Calculated properties

MgZn$_{2}$Se$_{3}$ in #44, light: 450, lifetime: 1, gap: HSE06, bands: semilocal by a photovoltaic cell's simulation (drift-diffusion, with HSE06's gap and AMSET on r2SCAN's bands) -> η$_{PV}$ (450 nm laser illumination) 64.8 %, open-circuit photovoltage under laser excitation at 450 nm 2.18 V, zero-bias spectral responsivity (SR) at a laser wavelength of 450 nm 349 mA/W, fill factor (FF) under a 450 nm laser 85 %